Computed values

We ran r²SCAN+rVV10 on Hg2ZnF8 (space group P-1) and found that its avg. Bader charge (Hg) is 1.63 e, its avg. Bader charge (Zn) is 1.61 e and its avg. Bader charge (F) is -0.61 e. When NbVO4 (space group Cmm2) is calculated with r²SCAN+U, the avg. Bader charge (Nb) is 2.86 e, the avg. Bader charge (V) is 2.03 e and the avg. Bader charge (O) is -1.22 e. We ran r2SCAN on VCo2Rh (space group P4/mmm) and found that its avg. Bader charge (V) is 1.16 e, its avg. Bader charge (Co) is -0.14 e and its avg. Bader charge (Rh) is -0.88 e. When Na2In2S3 (space group C2/m) is calculated with r2SCAN, the avg. Bader charge (Na) is 0.88 e, the avg. Bader charge (In) is 0.90 e and the avg. Bader charge (S) is -1.18 e. When Zr4InPN2 (space group P-6m2) is calculated with r2SCAN, the avg. Bader charge (Zr) is 1.64 e, the avg. Bader charge (In) is -0.99 e, the avg. Bader charge (P) is -1.61 e and the avg. Bader charge (N) is -1.97 e. When RbK2LiH4 (space group Cmcm) is calculated with r2SCAN, the avg. Bader charge (Rb) is 0.79 e, the avg. Bader charge (K) is 0.78 e, the avg. Bader charge (Li) is 0.87 e and the avg. Bader charge (H) is -0.80 e. We ran r²SCAN+rVV10 on La6EuOsBr12 (space group P-1) and found that its avg. Bader charge (La) is 1.65 e, its avg. Bader charge (Eu) is 1.54 e, its avg. Bader charge (Os) is -2.54 e and its avg. Bader charge (Br) is -0.74 e. When Cr3Ti3Nb2O16 (space group P1) is calculated with r²SCAN+U, the avg. Bader charge (Cr) is 1.94 e, the avg. Bader charge (Ti) is 2.37 e, the avg. Bader charge (Nb) is 2.87 e and the avg. Bader charge (O) is -1.17 e.